First-principles data

monoclinic zirconium(IV) oxide by DFT (PBEsol) → total energy relative to the CaF₂-type structure -47.01 meV/atom
monoclinic hafnium(IV) oxide by PW91 (remark: doubtful: it includes the strain energy of another functional's geometry) → total energy relative to the CaF₂-type structure -89.58 meV/atom
CaF2 [P4/mmm] by DFT (PBE) (remark: doubtful: it includes the strain energy of another functional's geometry) → total energy relative to the CaF₂-type structure 243.6 meV/atom